{"formula": "orthorhombic CaNi2(VO)2(PO4)4", "sg": "Pmc2_1", "xc": "r2SCAN+U", "number of 2p electrons per oxygen atom in filled states": 5.0, "occupied O 2p band center relative to the valence band maximum [eV]": -3.55}
{"formula": "tetragonal CaZr2Rh3", "sg": "P4/mmm", "xc": "DFT (r2SCAN)", "number of 4d electrons per zirconium atom in filled states": 2.9, "occupied Zr 4d band centre relative to E_F [eV]": -3.14, "number of 4d electrons per rhodium atom in filled states": 8.4, "occupied Rh 4d band centre relative to E_F [eV]": -2.87}
{"formula": "monoclinic Y4W2Al3C3", "sg": "C2/c", "xc": "DFT (r2SCAN)", "number of 4d electrons per yttrium atom in filled states": 2.1, "occupied Y 4d band centre relative to E_F [eV]": -2.47, "number of 5d electrons per tungsten atom in filled states": 4.7, "occupied W 5d band centre relative to E_F [eV]": -2.99, "number of 3p electrons per aluminum atom in filled states": 2.2, "occupied Al 3p band centre relative to E_F [eV]": -2.49}
{"formula": "tetragonal K3BeH5", "sg": "I4/mcm", "xc": "DFT (r2SCAN)", "number of 3p electrons per potassium atom in filled states": 6.0, "occupied K 3p band center relative to the valence band maximum [eV]": -12.99, "number of 1s electrons per hydrogen atom in filled states": 1.3, "occupied H 1s band center relative to the valence band maximum [eV]": -1.51}
{"formula": "tetragonal SrCaRuO4", "sg": "I4mm", "xc": "DFT (r2SCAN)", "number of 4d electrons per ruthenium atom in filled states": 5.9, "occupied Ru 4d band centre relative to E_F [eV]": -4.12, "number of 2p electrons per oxygen atom in filled states": 5.1, "occupied O 2p band centre relative to E_F [eV]": -3.97}
{"formula": "Na3ScSb2Se6", "sg": "C2/m", "xc": "r2SCAN+rVV10", "number of 3d electrons per scandium atom in filled states": 1.6, "number of 5s electrons per antimony atom in filled states": 1.9, "occupied Sb 5s band center relative to the valence band maximum [eV]": -8.22, "number of 5p electrons per antimony atom in filled states": 2.4, "number of 4p electrons per selenium atom in filled states": 4.8, "occupied Se 4p band center relative to the valence band maximum [eV]": -2.59}
{"formula": "tetragonal NaZnP", "sg": "P4/nmm", "xc": "DFT (r2SCAN)", "number of 3d electrons per zinc atom in filled states": 10, "occupied Zn 3d band center relative to the valence band maximum [eV]": -7.35, "number of 3p electrons per phosphorus atom in filled states": 4.7, "occupied P 3p band center relative to the valence band maximum [eV]": -2.58}
{"formula": "MnF4", "sg": "P21/c", "xc": "r2SCAN+U+rVV10", "number of 3d electrons per manganese atom in filled states": 4.6, "occupied Mn 3d band center relative to the valence band maximum [eV]": -3.57, "number of 2p electrons per fluorine atom in filled states": 5.5, "occupied F 2p band center relative to the valence band maximum [eV]": -2.42}
{"formula": "tetragonal BaAuGa3", "sg": "I4mm", "xc": "DFT (r2SCAN)", "number of 4p electrons per gallium atom in filled states": 2.3, "occupied Ga 4p band centre relative to E_F [eV]": -3.00}
{"formula": "Pd4Ag3Sn", "sg": "I4/mmm", "xc": "DFT (r2SCAN)", "number of 5p electrons per tin atom in filled states": 2.6, "occupied Sn 5p band centre relative to E_F [eV]": -4.03}
{"formula": "SrZn2SnGe", "sg": "I4mm", "xc": "DFT (r2SCAN)", "number of 3d electrons per zinc atom in filled states": 10, "occupied Zn 3d band centre relative to E_F [eV]": -7.93, "number of 5s electrons per tin atom in filled states": 1.6, "occupied Sn 5s band centre relative to E_F [eV]": -8.02, "number of 5p electrons per tin atom in filled states": 3.8, "occupied Sn 5p band centre relative to E_F [eV]": -3.03}
{"formula": "tetragonal Ti8NiAu3", "sg": "P4/mmm", "xc": "DFT (r2SCAN)", "number of 3d electrons per titanium atom in filled states": 2.9, "occupied Ti 3d band centre relative to E_F [eV]": -1.49, "number of 3d electrons per nickel atom in filled states": 8.8, "occupied Ni 3d band centre relative to E_F [eV]": -2.60, "number of 5d electrons per gold atom in filled states": 9.6, "occupied Au 5d band centre relative to E_F [eV]": -5.38}